Simulation summary

r²SCAN run on oxygen vacancy with 2 incorporated hydrogen atoms near the interface of monoclinic HfO2(001) on amorphous SiO2, 0.5 Å into the monoclinic HfO2 from interface 2 (remark: one site in one model; includes a wider rearrangement of the stack; not checked against measurements) finished: binding energy (positive if bound) relative to 2 separate atoms of interstitial H 3.2 Å into the amorphous SiO2 (Fermi level at mid-gap of monoclinic HfO2) = 0.40 eV, binding energy (positive if bound) relative to 2 separate atoms of interstitial H 3.2 Å into the amorphous SiO2 (Fermi level at the CBM of monoclinic HfO2) = 2.28 eV